With harmonic transition-state theory on r2SCAN+rVV10//rev-vdW-DF2, we obtain for the splitting of surface-bound SiH2I2 into adsorbed SiHI2 and one hydrogen adatom on the silicon-terminated (112) face of tetragonal WSi2 precovered with 12.9 oxygen atoms per square nanometer (1.24 nm² surface supercell) (remark: the same calculation in rev-vdW-DF2 missed its lab check on clean surfaces' barriers; the surface itself rearranges; it may split as it lands; may include a further rebuilding of the surface) a 200 °C forward rate constant, log10(k/s⁻¹) of -0.7, a 300 °C forward rate constant, log10(k/s⁻¹) of 1.6 and a 400 °C forward rate constant, log10(k/s⁻¹) of 3.3.
With harmonic transition-state theory on optB88-vdW//rev-vdW-DF2, we obtain for the reaction SiI* + H* → HI* + Si* on Si-terminated NiSi2(111) precovered with 15.6 Si per nm² (1.15 nm² surface supercell) (remark: the same calculation in rev-vdW-DF2 missed its lab check on clean surfaces' barriers; the surface itself rearranges; no saddle, and the path may rise further) a lg(k_f/s⁻¹) at 200 °C, site-normalised, unit coverages of -7.2, a lg(k_f/s⁻¹) at 300 °C, site-normalised, unit coverages of -3.7 and a lg(k_f/s⁻¹) at 400 °C, site-normalised, unit coverages of -1.2.